DFT results

At the r2SCAN level, OsCsF6 (space group R-3m, #166) shows a lowest Γ-point phonon frequency excluding acoustic modes (imaginary reported as negative) of -37.88 cm⁻¹.

According to OFR2, In2Co3B2 (space group Cmmm, #65) (remark: doubtful: it includes the strain energy of another functional's geometry) has a ΔE_f of -0.03 eV/atom.

At the HSE06 level, CaPdN (space group P42/mmc) shows an average volume per atom of 16.7 Å^3/atom.

At the r2SCAN+D4 level, K2HOCl (space group P21/m, #11) (remark: doubtful) shows a hole eff. mass (directional harmonic avg.) of 3.594 m0.